First-principles data

- amorphous InGaZnO4 (cooled at 3 K/ps), In atom (bonded to 6 O; 2.45 Å from the defect) at interstitial H (charge -1; as a hydroxyl; nearest metals In at 2.5 Å, In at 2.5 Å, In at 2.7 Å, Zn at 2.8 Å and Zn at 2.8 Å): r2SCAN (remark: such values missed their lab check, which had only other elements; a learned potential made the glass; it may ionize in a larger cell; metals trap two of the electrons, and in HSE06 such forms are almost never as stable as charge +1; includes a lasting rearrangement of the glass; the sign means little, as η is near 1) ¹¹⁵In NQCC (C_Q) 183 MHz, asymmetry parameter η of the electric field gradient tensor 0.91
- amorphous ternary oxide containing indium and gallium in a mole ratio of 3 to 1, In atom (bonded to 5 O; to 6 O without the defect; 2.28 Å from the defect) at an O vacancy (charge 0; the missing O was bonded to 4 In; nearest metals In at 1.9 Å, In at 2.1 Å, In at 2.3 Å, In at 3.0 Å and Ga at 3.2 Å): HSE06 on r2SCAN geometries (remark: such values missed their lab check, which had only other elements; a learned potential made the glass; it may ionize in a larger cell) ¹¹⁵In NQCC (C_Q) 122 MHz